DFT results

crystal, space group, system, theory, result
MoV3O8, No. 12, biaxially strained by -1.5% in the (001) plane, HSE, net moment 0.42 μB/atom
RuAl2B6, R-3m, R-3m order with 42% unlike pairs, r²SCAN, energy of formation -0.02 eV/atom